| Crystal | Theory | Remark | Refractive index at 1550 nm |
|---|---|---|---|
| glassy Ge₀.₃₄Se₀.₆₆ | r2SCAN with HSE06's shift | a learned potential made the glass | 2.530 |
| glassy Ge₀.₁Si₀.₁₂As₀.₂₉Se₀.₄₉ | r2SCAN with HSE06's shift | a learned potential made the glass | 2.680 |